DFT results

According to DFT-r2SCAN, YCrOTe2 in No. 12 (calculated at 600 K) has a v_median of heat carriers along the axis of largest κ of 1.6 km/s and a median relaxation time of heat-carrying phonons along the highest-κ direction of 4.5 ps.